Simulation summary

| formula | system | method | remark | barrier to polarisation reversal [meV per 4-atom cell] |
|---|---|---|---|---|
| monolayer SnSe (SnS type) | at +1% biaxial strain, uniform polarization reversal at fixed lattice | r2SCAN+rVV10 | not checked against measurements | 81.72 |